Simulation summary

## dinickel silicide (Ni₂Si) in Pnma, #62, P bound to the Ni vacancy, lowest in energy of the symmetry-distinct Ni sites
RPBE on rescaled r²SCAN geometries results
remark: not checked against measurements; the lowest interstitial has a host atom off its site, which may take a high barrier to reach; in the undisturbed crystal it would dissolve less, bind to vacancies more strongly and perhaps move faster; includes the vacancy's move to another kind of site
common logarithm of the vacancy content per matrix atom that puts half of the P in P–vacancy complexes at 100 °C: -30.2
common logarithm of the vacancy content per matrix atom that puts half of the P in P–vacancy complexes at 400 °C: -17.0
common logarithm of the vacancy content per matrix atom that puts half of the P in P–vacancy complexes at 800 °C: -10.9

## tantalum disilicide (TaSi₂) in P6₂22, #180, P bound to the Si vacancy
PBEsol on rescaled r²SCAN geometries results
remark: not checked against measurements
common logarithm of the vacancy content per matrix atom that puts half of the P in P–vacancy complexes at 100 °C: -85.0
common logarithm of the vacancy content per matrix atom that puts half of the P in P–vacancy complexes at 400 °C: -47.5
common logarithm of the vacancy content per matrix atom that puts half of the P in P–vacancy complexes at 800 °C: -30.1

## titanium aluminum carbide Ti₂AlC in P6₃/mmc, #194, P bound to the Ti vacancy
r²SCAN+rVV10 on rescaled r²SCAN geometries results
remark: not checked against measurements; the lone vacancy reconstructs, with one Al atom moved from its own site to a site of Ti
common logarithm of the vacancy content per matrix atom that puts half of the P in P–vacancy complexes at 100 °C: -40.7
common logarithm of the vacancy content per matrix atom that puts half of the P in P–vacancy complexes at 400 °C: -23.1
common logarithm of the vacancy content per matrix atom that puts half of the P in P–vacancy complexes at 800 °C: -14.9

## Ni2Al3 in P-3m1, P trapped at a vacancy of Al, the lowest of the inequivalent Al sites
r²SCAN+rVV10 on rescaled r²SCAN geometries results
remark: not checked against measurements; includes the vacancy's move to another kind of site
common logarithm of the vacancy content per matrix atom that puts half of the P in P–vacancy complexes at 100 °C: -50.0
common logarithm of the vacancy content per matrix atom that puts half of the P in P–vacancy complexes at 400 °C: -28.0
common logarithm of the vacancy content per matrix atom that puts half of the P in P–vacancy complexes at 800 °C: -17.7

## niobium disilicide (NbSi₂) in P6₂22, #180, P bound to the Nb vacancy
RPBE on rescaled r²SCAN geometries results
remark: not checked against measurements
common logarithm of the vacancy content per matrix atom that puts half of the P in P–vacancy complexes at 100 °C: -33.9
common logarithm of the vacancy content per matrix atom that puts half of the P in P–vacancy complexes at 400 °C: -19.5
common logarithm of the vacancy content per matrix atom that puts half of the P in P–vacancy complexes at 800 °C: -12.8

## TiAl3 in I4/mmm, P trapped at a vacancy of Ti
r2SCAN meta-GGA results
remark: not checked against measurements
common logarithm of the vacancy content per matrix atom that puts half of the P in P–vacancy complexes at 100 °C: -31.2
common logarithm of the vacancy content per matrix atom that puts half of the P in P–vacancy complexes at 400 °C: -17.9
common logarithm of the vacancy content per matrix atom that puts half of the P in P–vacancy complexes at 800 °C: -11.7